Calculated properties

| formula | case | method | remark | transition level above valence band of bixbyite In2O3 (+1/0) [eV] |
|---|---|---|---|---|
| H-decorated Fe_In defect in the near-interface region of a-Al₂O₃ on bixbyite In₂O₃(001) | 3.7 Å from interface 1, on the bixbyite In₂O₃ side | TASK | one site in one model; one charge is only metastable; the same calculation in HSE06 missed its lab check | 2.87 |